DFT (r2SCAN) run on Al₁₆Pt₃Sc₄ (space group P4/mmm), (102) slab finished: surface energy = 1.41 J/m²